| compound | case | method | ⁶⁹Ga quadrupolar coupling constant CQ [MHz] | asymmetry parameter of the electric-field-gradient (EFG) tensor | Voronoi spin population of the atom [electrons] | PAW-sphere s spin population of the atom [electrons] | spin-up minus spin-down p occupation in the atom's PAW sphere [electrons] | d-orbital spin population in the atom's PAW sphere [electrons] |
|---|---|---|---|---|---|---|---|---|
| gallium mononitride | sodium substituting for gallium (Na_{Ga}), charge -1, spin 1/2, about Cs symmetry, nucleus: Ga with 4 N at 1.93 to 1.95 Å, 1.95 Å from the atom with the most spin | HSE06 | 17.2 | 0.31 | -0.005 | -0.005 | -0.012 | 0.010 |